DFT results

tetragonal (P42/nmc) Hf0.5Zr0.5O2 with Mg on 3.12% of the cation sites and compensating vacancies on 1.56% of the O sites, clamped to the polar phase's (111) plane at -2% biaxial strain, in its own lowest orientation, one quasi-random Zr16Hf15MgO63 cell by DFT-r2SCAN (remark: not checked against measurements; the tetragonal cell is distorted, and is tetragonal only on average) → one third of the trace of the optical dielectric tensor 4.77
cation-codoped polar orthorhombic HfO₂ containing Mg (6.25% of cation sites) and Ta (12.5% of cation sites), fully relaxed, single Hf₂₆Ta₄Mg₂O₆₄ SQS by r2SCAN+rVV10 (remark: not checked against measurements) → one third of the trace of the optical dielectric tensor 4.78
tetragonal P42/nmc HfO₂, epitaxially strained to the (001) plane of the polar phase at -2% biaxial strain, in its own lowest-energy orientation by DFT-PBEsol (remark: not checked against measurements) → one third of the trace of the optical dielectric tensor 5.19
polar o-Hf₀.₅Zr₀.₅O₂ with 9.38% of the cations replaced by Ge, fully relaxed, single Zr₁₅Hf₁₄Ge₃O₆₄ SQS by DFT-PBEsol (remark: not checked against measurements) → one third of the trace of the optical dielectric tensor 5.26
polar o-ZrO₂ with 12.5% of the cations replaced by Te, fully relaxed, single Zr₂₈Te₄O₆₄ SQS by DFT-r2SCAN (remark: not checked against measurements) → one third of the trace of the optical dielectric tensor 5.27
ZrO₂ in the polar orthorhombic Pca2_1 structure with Y replacing 6.25% and Ti replacing 3.12% of the cations, charge-balanced by vacancies on 1.56% of the O sites, fully relaxed, single Zr₂₉Y₂TiO₆₃ SQS by DFT-PBEsol (remark: not checked against measurements) → one third of the trace of the optical dielectric tensor 5.46
monoclinic ZrO₂, space group P21/c, with Y on 6.25% and Nb on 6.25% of cation sites, fully relaxed, single Zr₂₈Y₂Nb₂O₆₄ SQS by r2SCAN+rVV10 (remark: not checked against measurements) → one third of the trace of the optical dielectric tensor 4.94
polar o-ZrO₂ with 6.25% of the cations replaced by Sn, fully relaxed, single Zr₃₀Sn₂O₆₄ SQS by DFT-r2SCAN (remark: not checked against measurements) → one third of the trace of the optical dielectric tensor 5.00
cation-codoped polar orthorhombic ZrO₂ containing Sc (6.25% of cation sites) and Ta (6.25% of cation sites), fully relaxed, single Zr₂₈Sc₂Ta₂O₆₄ SQS by DFT-HSE06 (remark: not checked against measurements) → one third of the trace of the optical dielectric tensor 4.70
La,Sc-codoped t-HfO₂ (P42/nmc) with 3.12% La and 3.12% Sc on the cation sublattice and 1.56% of O sites vacant for charge compensation, fully relaxed, single Hf₃₀LaScO₆₃ SQS by r2SCAN+rVV10 (remark: not checked against measurements; the tetragonal cell is distorted, and is tetragonal only on average) → one third of the trace of the optical dielectric tensor 4.73
tetragonal polymorph of ZrO₂ (P42/nmc) with 6.25% of its cation sites taken by Sc and 6.25% by V, fully relaxed, single Zr₂₈Sc₂V₂O₆₄ SQS by DFT-PBEsol (remark: not checked against measurements; the tetragonal cell is distorted, and is tetragonal only on average; the cell is held, and may deform if free) → one third of the trace of the optical dielectric tensor 5.64
monoclinic ZrO₂, space group P21/c, with Al on 12.5% and W on 6.25% of cation sites, fully relaxed, single Zr₂₆Al₄W₂O₆₄ SQS by r2SCAN+rVV10 (remark: not checked against measurements) → one third of the trace of the optical dielectric tensor 4.80
monoclinic (P21/c) ZrO2 with C on 3.12% of the cation sites, stress-free, one quasi-random Zr31CO64 cell by DFT (LDA) (remark: not checked against measurements) → one third of the trace of the optical dielectric tensor 5.19
cation-codoped polar orthorhombic Hf₀.₅Zr₀.₅O₂ containing Al (12.5% of cation sites) and Ta (12.5% of cation sites), fully relaxed, single Hf₁₂Zr₁₂Al₄Ta₄O₆₄ SQS by r2SCAN+rVV10 (remark: not checked against measurements) → one third of the trace of the optical dielectric tensor 4.78
tetragonal (P42/nmc) Hf0.5Zr0.5O2 with Gd on 6.25% of the cation sites and compensating vacancies on 1.56% of the O sites, clamped to the polar phase's (001) plane at -3% biaxial strain, in its own lowest orientation, one quasi-random Hf15Zr15Gd2O63 cell by DFT (LDA) (remark: not checked against measurements) → one third of the trace of the optical dielectric tensor 5.36
P42/nmc tetragonal ZrO₂, Li on 6.25% of cation sites, compensating O vacancies on 4.69% of O sites, fully relaxed, single Zr₃₀Li₂O₆₁ SQS by DFT-r2SCAN (remark: not checked against measurements; the tetragonal cell is distorted, and is tetragonal only on average) → one third of the trace of the optical dielectric tensor 4.87